DFT results

- H-saturated Si(001)-(2×1) surface, neutral Sb atom on Si's site, cell area 2.36 nm²: r2SCAN+rVV10 (remark: a state is metallic, and so sensitive to the k-mesh) change in the cell's outward dipole (with Sb in the top atomic layer, from the slab with Sb in the ninth atomic layer) 0.62 e Å, change in the cell's outward dipole (with Sb in the third atomic layer (between the dimer rows), from the slab with Sb in the ninth atomic layer) 0.38 e Å, change in the cell's outward dipole (with Sb in the third atomic layer (under a dimer row), from the slab with Sb in the ninth atomic layer) 0.38 e Å, change in the cell's outward dipole (with Sb in the fourth atomic layer (between the dimer rows), from the slab with Sb in the ninth atomic layer) 0.40 e Å, change in the cell's outward dipole (with Sb in the fourth atomic layer (under a dimer row), from the slab with Sb in the ninth atomic layer) 0.39 e Å, change in the cell's outward dipole (with Sb in the sixth atomic layer, from the slab with Sb in the ninth atomic layer) 0.22 e Å
- H-terminated Ge(111) (one H per surface Ge atom), etch step (*Ge)GeHF2 → *GeF + GeHF(g) (GeHF leaving), cell area 1.25 nm²: r2SCAN+rVV10 post-reaction outward dipole of the simulation cell minus that of the pre-reaction surface (any gas-phase product excluded) 0.06 e Å